cubic Ru2ZrGe in Fm-3m by HSE06 → optical dielectric constant 22.8, refractive index (RI) 4.77, birefringence Δn 0.000, R (below Eg) 0.427, high-frequency polarizability α∞ 12.8 Å³ per formula unit